DFT-PBEsol predicts that the (001) surface of ScZr2In (space group I4/mmm) has a surface energy per unit area of 1.5 J/m².